Q: What does DFT-PBE give for Al2AsGa2P3 in Cm, No. 8 (+0.5% [001] uniaxial strain)?
A: The lattice constant a is 14.60 Å, the lattice constant b is 3.918 Å, the lattice constant c is 6.829 Å, the density is 3.474 g/cm³, the mean distance to the nearest neighbour is 2.397 Å and the shortest distance from Ga to its first shell of neighbours is 2.398 Å.

Q: What does TPSS give for CaGa2 in Fd-3m, No. 227?
A: The volume is 20.5 Å³/atom.